DFT results

Calculations on a neutral Cu monovacancy (VCu) in tetragonal NbRh2Cu [P4/mmm] (32 atoms/cell) with GAM yield a density of states within about 0.4 eV of the Fermi energy of 0.309 states/eV per atom. With r²SCAN+rVV10, we obtain for a Se atom occupying a Mg lattice site (SeMg) in post-perovskite MgSiO3 (substituted fraction x = 1/6) a substitution energy E_sub of 9.22 eV.